* interstitial O at the Σ5 (310)[001] symmetric tilt grain boundary in diamond-cubic Si, charge 0, one solute atom per 0.94 nm²: r2SCAN + an RPA correction (remark: not checked against measurements; the RPA isn't converged) minimum segregation energy over all sites, relative to an interstitial site in bulk Si (negative if bound) -0.61 eV